Calculated properties

Q: What does DFT-HSE06 give for Ga migration by the interstitial mechanism in cubic Y2O3 in Ia-3 (path: the lowest for long-range travel, charge +1) (remark: a rival form or path lies close; not checked against measurements)?
A: The ΔV<sub>m</sub> (> 0 if the migration barrier rises under compression) is 5.6 Å³, the dE_m/dε for in-plane biaxial strain, (001) plane (ε > 0 in tension, min. over orientations) is -102 meV/%, the highest slope of migration energy vs. tensile biaxial strain in the (001) plane among hop orientations is 15 meV/%, the smallest signed change in migration barrier per unit tensile strain over all orientations, uniaxial stress along [110] is -41 meV/% and the max. dE_m/dε over orientations (uniaxial stress ∥ [110], tensile ε > 0) is 14 meV/%.

Q: What does DFT-r2SCAN give for P diffusing interstitially in quartz (silica) in P3<sub>2</sub>21, no. 154 (path: the lowest for long-range travel along one line, charge -1) (remark: a rival form or path lies close; not checked against measurements)?
A: The ΔV<sub>m</sub> (> 0 if the migration barrier rises under compression) is -17.4 Å³, the slope of migration energy vs. tensile biaxial strain in the (001) plane is 81 meV/%, the smallest signed change in migration barrier per unit tensile strain over all orientations, uniaxial stress along [100] is 25 meV/% and the max. dE_m/dε over orientations (uniaxial stress ∥ [100], tensile ε > 0) is 43 meV/%.

Task: estimate the DFT-r2SCAN result for vacancy-assisted diffusion of substitutional Zr on Ru sites in hcp ruthenium (path: the lowest for long-range travel) (remark: a rival form or path lies close; the same calculation in PBEsol missed its lab check).
Answer: ΔV<sub>m</sub> (> 0 if the migration barrier rises under compression) 3.0 Å³, slope of migration energy vs. tensile biaxial strain in the (001) plane -75 meV/%, smallest signed change in migration barrier per unit tensile strain over all orientations, uniaxial stress along [100] -72 meV/% and max. dE_m/dε over orientations (uniaxial stress ∥ [100], tensile ε > 0) 28 meV/%

Task: estimate the DFT-HSE06 result for vacancy-assisted diffusion of substitutional Fe on In sites in bixbyite indium oxide (path: the lowest for long-range travel, charge -3) (remark: a rival form or path lies close; not checked against measurements).
Answer: ΔV<sub>m</sub> (> 0 if the migration barrier rises under compression) 0.0 Å³

Q: What does DFT-r2SCAN give for Cr diffusing interstitially in cubic diamond (carbon) (path: the lowest for long-range travel, charge 0) (remark: a rival form or path lies close; this method missed its lab check)?
A: The ΔV<sub>m</sub> (> 0 if the migration barrier rises under compression) is 0.8 Å³, the dE_m/dε for in-plane biaxial strain, (001) plane (ε > 0 in tension, min. over orientations) is -130 meV/%, the highest slope of migration energy vs. tensile biaxial strain in the (001) plane among hop orientations is 72 meV/%, the smallest signed change in migration barrier per unit tensile strain over all orientations, uniaxial stress along [110] is -132 meV/% and the max. dE_m/dε over orientations (uniaxial stress ∥ [110], tensile ε > 0) is 148 meV/%.

Q: What does RPBE give for vacancy-assisted diffusion of substitutional vanadium on Rh sites in cubic rhodium in Fm-3m, no. 225 (path: the lowest for long-range travel) (remark: a rival form or path lies close; the same calculation in PBEsol missed its lab check)?
A: The ΔV<sub>m</sub> (> 0 if the migration barrier rises under compression) is 3.0 Å³, the dE_m/dε for in-plane biaxial strain, (111) plane (ε > 0 in tension, min. over orientations) is -92 meV/%, the highest slope of migration energy vs. tensile biaxial strain in the (111) plane among hop orientations is -33 meV/%, the smallest signed change in migration barrier per unit tensile strain over all orientations, uniaxial stress along [100] is -91 meV/% and the max. dE_m/dε over orientations (uniaxial stress ∥ [100], tensile ε > 0) is 19 meV/%.

Q: What does DFT-PBEsol give for C diffusing interstitially in CuAu-type In<sub>0.5</sub>Ga<sub>0.5</sub>As (an ordered alloy, path: the lowest for long-range travel within one plane, charge +2) (remark: a rival form or path lies close; not checked against measurements)?
A: The ΔV<sub>m</sub> (> 0 if the migration barrier rises under compression) is 4.0 Å³, the slope of migration energy vs. tensile biaxial strain in the (001) plane is 23 meV/%, the minimum strain derivative of the migration barrier over orientations, for tensile strain under uniaxial stress along [100] of the tetragonal cell is -35 meV/% and the upper limit over orientations of the change in hopping barrier per unit tensile strain, uniaxially stressed along [100] of the tetragonal cell is 55 meV/%.

Q: What does DFT-r2SCAN give for vacancy-assisted diffusion of substitutional N on O sites in monoclinic gallium oxide (path: the lowest for long-range travel along one line, charge +1) (remark: a rival form or path lies close; not checked against measurements)?
A: The ΔV<sub>m</sub> (> 0 if the migration barrier rises under compression) is -0.1 Å³, the slope of migration energy vs. tensile biaxial strain in the (001) plane is 17 meV/% and the strain sensitivity of the diffusion (migration) barrier, ∂E<sub>m</sub>/∂ε, uniaxial stress along [100], tension positive is -47 meV/%.

Task: estimate the DFT-r2SCAN result for Cl migration by the vacancy mechanism in MgO in Fm-3m (path: the lowest for long-range travel, on O's site, paired with a vacancy of O, charge +1) (remark: a rival form or path lies close; a doubtful electronic state; not checked against measurements).
Answer: ΔV<sub>m</sub> (> 0 if the migration barrier rises under compression) 10.8 Å³, dE_m/dε for in-plane biaxial strain, (001) plane (ε > 0 in tension, min. over orientations) -233 meV/%, highest slope of migration energy vs. tensile biaxial strain in the (001) plane among hop orientations -118 meV/%, smallest signed change in migration barrier per unit tensile strain over all orientations, uniaxial stress along [110] -162 meV/% and max. dE_m/dε over orientations (uniaxial stress ∥ [110], tensile ε > 0) -41 meV/%

Q: What does DFT-r2SCAN give for vacancy-assisted diffusion of substitutional W on Ni sites in MnP-type nickel monosilicide (path: the lowest for long-range travel along one line) (remark: a rival form or path lies close; not checked against measurements)?
A: The ΔV<sub>m</sub> (> 0 if the migration barrier rises under compression) is -3.5 Å³, the slope of migration energy vs. tensile biaxial strain in the (001) plane is -205 meV/% and the strain sensitivity of the diffusion (migration) barrier, ∂E<sub>m</sub>/∂ε, uniaxial stress along [100], tension positive is 59 meV/%.

Task: estimate the DFT-r2SCAN result for vacancy-assisted diffusion of substitutional In on Ir sites in fcc iridium in Fm-3m, no. 225 (path: the lowest for long-range travel) (remark: the same calculation in PBEsol missed its lab check).
Answer: ΔV<sub>m</sub> (> 0 if the migration barrier rises under compression) 3.5 Å³, dE_m/dε for in-plane biaxial strain, (111) plane (ε > 0 in tension, min. over orientations) -169 meV/%, highest slope of migration energy vs. tensile biaxial strain in the (111) plane among hop orientations -79 meV/%, smallest signed change in migration barrier per unit tensile strain over all orientations, uniaxial stress along [100] -196 meV/% and max. dE_m/dε over orientations (uniaxial stress ∥ [100], tensile ε > 0) 61 meV/%

Q: What does DFT-PBEsol give for vacancy-assisted diffusion of substitutional Na on Zn sites in wurtzite zinc oxide (path: the lowest for long-range travel within one plane, charge -3) (remark: the pair may not be bound; a rival form or path lies close; not checked against measurements)?
A: The ΔV<sub>m</sub> (> 0 if the migration barrier rises under compression) is -4.7 Å³, the slope of migration energy vs. tensile biaxial strain in the (001) plane is 66 meV/%, the smallest signed change in migration barrier per unit tensile strain over all orientations, uniaxial stress along [100] is -28 meV/% and the max. dE_m/dε over orientations (uniaxial stress ∥ [100], tensile ε > 0) is 74 meV/%.